Simulation summary

fluorinated (111) surface of cubic bixbyite Y$_2$O$_3$, 3.1 F atoms/nm², ligand transfer F* + Hhfac → hfac* + HF, which hands hfac to a top Y atom (originally bonded to 3 O and 3 F), A = 1.94 nm² per surface cell
functional: r2SCAN+rVV10
remark: the ligand ends on another atom
O–Y interatomic distance in the final state for the intended bonding pair: 4.27 Å